[r²SCAN+rVV10] Ba2CaSnSe4 (P2/m): electron effective mass = 0.45 electron masses